compound	system	theory	remark	Fermi level above the amorphous InGaZnO4 VBM at which charge states +6 and +4 have equal formation energy [eV]	Fermi level above the amorphous InGaZnO4 VBM at which charge states +6 and +2 have equal formation energy [eV]
C_O near the a-SiO2/a-InGaZnO4 interface	2.2 Å into the amorphous InGaZnO4 from interface 2	DFT-r2SCAN	one site in one model; one charge is only metastable; the glass itself may hold the carrier; includes a wider rearrangement of the stack; an unsure charge correction; the same calculation in HSE06 missed its lab check	2.50	2.05